Simulation summary

[DD-RSH-CAM+SOC] InClBr2 (P1): theoretical minimum direct energy gap = 5.282 eV
[vdW-DF3-opt2] Sc₂RuNi (P4/mmm), 5 GPa: mean density of states in a window of roughly ±0.2 eV centred on EF = 0.415 states/eV per atom